| Compound | Case | Functional | Remark | log10[k(250 °C)/s⁻¹] for the adsorbed precursor state reacting |
|---|---|---|---|---|
| amorphous HfO2 with 6.7 OH per nm², carrying the product of O-H* + Ru(C6H6)(chd) → O-Ru(C6H6)(chd·H)* | reaction Ru(C6H6)(chd·H)* + H2 → Ru(chd·H)(H2)* + C6H6 (with the co-reactant's H-H bond parted), 1.19 nm² cell, gas at 10 Pa | transition-state theory on rev-vdW-DF2//r2SCAN+rVV10 | not checked against measurements; a lower path may exist; a structure isn't fully relaxed; one patch of a glass that a learned potential made; the saddle may be that of another motion; with estimated vibrations | -2.5 |